SnSb3 (R-3m, no. 166), (0001) surface, 11.0 Å film; GGA-PBEsol; surface energy σ 0.39 J/m²